Computed values

According to DFT (LDA), the (110) face of OSY [Cmce] (t$_{film}$ = 7.7 Å) has an electron affinity (EA) of 2.64 eV.

According to SOGGA, the (100) surface of Pb4GeSe5 [I4] (9.5 Å film) has an electron affinity (EA) of 3.55 eV.

According to HSE12, a 2D form of arsenious oxide [P2$_1$] (number of layers: 1) has an electron affinity (EA) of 1.64 eV.

According to DFT-r2SCAN, the (11-20) surface of NaSe [P63/mmc] (9.3 Å film) has an electron affinity (EA) of 3.24 eV.